Simulation summary

Calculations on Fe4BaO7 [P6_3/m, no. 176] (at 600 K) with r2SCAN+U yield a cubic-to-harmonic force ratio in percent at classical thermal displacements of 25, a 4ph percentage of the scattering rate of heat-carrying modes of 12 and a tunnelling contribution as a percentage of thermal conductivity of 24.